formula	system	method	remark	result
a-InGaZnO₄ cooled at a rate of 270 × 10¹² K/s	Ga atom (bonded to 4 O; 3.08 Å from the defect) at interstitial H (charge -1; as a hydroxyl; nearest metals Zn at 2.5 Å, Ga at 2.8 Å, In at 2.9 Å, Zn at 3.0 Å and Ga at 3.1 Å)	HSE06 on r2SCAN geometries	such values missed their lab check; a learned potential made the glass; metals trap two of the electrons, and in HSE06 such forms are almost never as stable as charge +1; includes a lasting rearrangement of the glass	C_Q(⁷¹Ga) 17.2 MHz
Ga-Zn-O in the amorphous phase (Ga:Zn at. ratio 2:1)	Ga atom (bonded to 4 O; 2.82 Å from the defect) at an O vacancy holding two H (charge +2; as one H on metal and a hydroxyl; the missing O was bonded to 3 Ga; nearest metals Ga at 1.6 Å, Ga at 2.0 Å, Ga at 2.7 Å, Ga at 3.4 Å and Ga at 3.4 Å)	r²SCAN	such values missed their lab check; a learned potential made the glass; includes a lasting rearrangement of the glass; the sign means little, as η is near 1	C_Q(⁷¹Ga) 26.8 MHz; electric field gradient asymmetry parameter 0.91
amorphous oxide with a metal composition of In:Ga:Zn = 1:3:2	Ga atom (bonded to 4 O; 3.03 Å from the defect) at an O vacancy holding one H (charge +1; as H on metal; the missing O was bonded to 1 In, 1 Ga and 1 Zn; nearest metals Zn at 1.7 Å, Ga at 2.0 Å, In at 2.6 Å, Ga at 3.1 Å and Ga at 3.2 Å)	HSE06 on r2SCAN geometries	such values missed their lab check; a learned potential made the glass	C_Q(⁷¹Ga) 22.2 MHz
amorphous Ga2O3	Ga atom (bonded to 4 O; 2.98 Å from the defect) at interstitial H (charge -1; as a hydroxyl; nearest metals Ga at 2.6 Å, Ga at 2.6 Å, Ga at 2.8 Å, Ga at 2.8 Å and Ga at 2.9 Å)	r²SCAN	such values missed their lab check; a learned potential made the glass; metals trap two of the electrons, and in HSE06 such forms are almost never as stable as charge +1	C_Q(⁷¹Ga) -10.9 MHz; electric field gradient asymmetry parameter 0.43
In-Ga-O in the amorphous phase (In:Ga at. ratio 1:5)	Ga atom (bonded to 5 O; to 6 O without the defect; 2.33 Å from the defect) at an O vacancy holding one H (charge +1; as H on metal; the missing O was bonded to 1 In and 2 Ga; nearest metals Ga at 1.8 Å, In at 2.2 Å, Ga at 2.3 Å, Ga at 3.4 Å and Ga at 3.7 Å)	r²SCAN	such values missed their lab check; a learned potential made the glass	C_Q(⁷¹Ga) 23.4 MHz; electric field gradient asymmetry parameter 0.40
amorphous oxide with a metal composition of In:Ga:Zn = 2:2:1	Ga atom (bonded to 5 O at 1.88 to 2.05 Å), quenched sample no. 1, free of defects	r²SCAN	such values missed their lab check; a learned potential made the glass; the sign means little, as η is near 1	C_Q(⁷¹Ga) -25.0 MHz; electric field gradient asymmetry parameter 0.97